{"formula": "Na2PbSnCl6", "sg": "R3", "case": "-1% uniaxial strain along [0001]", "xc": "r2SCAN", "calculated energy band gap [eV]": 3.77}